First-principles data

HSE06 hybrid DFT gives trigonal Rb2NaRhCl6(10-10) in P-3m1, #164 (t_film = 18.0 Å) an ionization potential (IP) of 6.52 eV.

MS0 gives trigonal Na6OTe2(10-10) in P-3m1, #164 (t_film = 11.8 Å) an ionization potential (IP) of 4.65 eV.

r2SCAN meta-GGA gives orthorhombic ordered Cd0.4Hg0.6Te(100) in Imm2, #44 (t_film = 6.9 Å) an ionization potential (IP) of 5.23 eV.

optPBE-vdW gives tetragonal ordered Cd0.2Zn0.8O(100) in I-4, #82 (t_film = 11.0 Å) an ionization potential (IP) of 6.08 eV.

HSE06 hybrid DFT predicts that the (100) surface of orthorhombic Cu2GeS3 (copper germanium sulfide) in Imm2, #44 (t_film = 3.7 Å) has an ionization potential (IP) of 5.66 eV.

DFT-LDA gives tetragonal ordered Cd0.6Hg0.4S0.8Se0.2(100) in I-4m2, #119 (t_film = 4.2 Å) an ionization potential (IP) of 5.68 eV.

DFT (PBEsol) gives the (010) surface of HgZn3STe3 in Amm2 (12.7 Å film) an ionization potential (IP) of 5.14 eV.

BLYP gives orthorhombic Ag3PTe4(100) in Pmn21, #31 (t_film = 8.7 Å) an ionization potential (IP) of 4.33 eV.